r2SCAN meta-GGA run on Li2CuSb [P4/nmm], (101) surface finished: ionization potential = 2.48 eV
r2SCAN meta-GGA run on LiAl2AsS2 [I-4m2], (001) surface finished: ionization potential = 4.06 eV
r2SCAN meta-GGA run on ZnTa2O6 [Pbcn], (131) surface finished: ionization potential = 7.32 eV
r2SCAN+rVV10 run on BaAgP(10-12) surface [P6_3/mmc] finished: ionization potential = 3.09 eV
r2SCAN meta-GGA run on BeAl2Ta2O9(01-12) surface [R-3c] finished: ionization potential = 7.70 eV
r2SCAN meta-GGA run on Zn(OH)2·H2O(10-10) surface [P31c] finished: ionization potential = 6.67 eV
r2SCAN meta-GGA run on FeAlN2(112) surface [P-4m2] finished: ionization potential = 4.64 eV
r2SCAN meta-GGA run on CsTlZrTe3(100) surface [P2_1/c] finished: ionization potential = 4.26 eV
r2SCAN meta-GGA run on La2TiNbO3N3(100) surface [P2_1] finished: ionization potential = 5.05 eV
r2SCAN+rVV10 run on ordered TlSe0.5S0.5(100) surface [Fmmm] finished: ionization potential = 4.52 eV
r2SCAN+rVV10 run on wurtzite BeSe [P63mc], (11-20) surface finished: ionization potential = 6.25 eV
r2SCAN meta-GGA run on CoTaO4 [P-421m], (110) surface, no spin finished: ionization potential = 6.92 eV
r2SCAN meta-GGA run on BeSnP2(100) surface [I-42d] finished: ionization potential = 5.50 eV
r2SCAN+rVV10 run on HfSn2S4(001) surface [Pnma] finished: ionization potential = 4.24 eV
r2SCAN meta-GGA run on Ge2As2S7(100) surface [P2_1/c] finished: ionization potential = 6.77 eV
r2SCAN meta-GGA run on Zn2Ge5N8(010) surface [Pmn2_1] finished: ionization potential = 5.54 eV
r2SCAN+rVV10 run on CsHgF4(111) surface [C2/c] finished: ionization potential = 7.38 eV
r2SCAN meta-GGA run on Na2MgZrS4(111) surface [P2/m] finished: ionization potential = 5.60 eV
r2SCAN meta-GGA run on Hg3FeO6(001) surface [P-1] finished: ionization potential = 6.25 eV
r2SCAN+rVV10 run on RbBaAsSe4(100) surface [Pnma] finished: ionization potential = 4.45 eV
r2SCAN meta-GGA run on AlNbO3(-111) surface [P-1] finished: ionization potential = 4.54 eV
r2SCAN+rVV10 run on oxygen monofluoride (OF) [C2], (40-1) slab finished: ionization potential = 9.55 eV
r2SCAN meta-GGA run on In2Ga3O7(10-1) surface [C2/m] finished: ionization potential = 5.73 eV
r2SCAN meta-GGA run on Cs3GaO3(11-1) surface [P2_1/c] finished: ionization potential = 2.49 eV
r2SCAN meta-GGA run on In3O4(111) surface [Fd-3m] finished: ionization potential = 4.86 eV
r2SCAN meta-GGA run on zircon-type ScAsO4 [I41/amd], (100) surface finished: ionization potential = 8.03 eV
r2SCAN+U run on AlCr(BO3)2(10-14) surface [R-3] finished: ionization potential = 7.12 eV
r2SCAN+rVV10 run on chalcopyrite cadmium silicon arsenide(110) surface [I-42d] finished: ionization potential = 5.45 eV
r2SCAN meta-GGA run on Ba2LaGaSe5(010) surface [Ima2] finished: ionization potential = 4.64 eV
r2SCAN+rVV10 run on BiInTe(001) surface [Pnma] finished: ionization potential = 5.22 eV
r2SCAN meta-GGA run on SrMnBiH(102) surface [P4/nmm] finished: ionization potential = 3.73 eV
r2SCAN meta-GGA run on La2YWO3N3(100) surface [P2_1] finished: ionization potential = 4.60 eV